Simulation summary

CdHfN2 in P3m1 / r²SCAN / density: 9.71 g/cm³ / energy above the lowest-energy combination of other phases: 129 meV atom⁻¹ / E_coh: 5.22 eV atom⁻¹